First-principles data

According to GLLB-SC, CaInAlSe₄ (I4̄) (+2% biaxial strain in the (100) plane) has a theoretical VBM–CBM gap of 4.1 eV.